DFT results

At the PBEsol level, Al4Zr2TiO12 (space group R-3) shows a theoretical band-gap energy of 3.05 eV.